With r2SCAN+rVV10, we obtain for a surface O atom (bonded to H and Si, and to V of the adsorbate; donating an H bond to O; 0.3 Å below the adsorbate-free surface's top heavy atom) beside intact adsorbed VOCl3 on α-cristobalite SiO2(101) with 4.9 single silanols per nm² (coverage 0.61 per nm²) a bond length O-H of 0.98 Å, a bond length O-Si of 1.67 Å, a bond length O-V (to the adsorbate) of 2.25 Å and a hydrogen-bond length from H to its acceptor (donated to O) of 2.15 Å.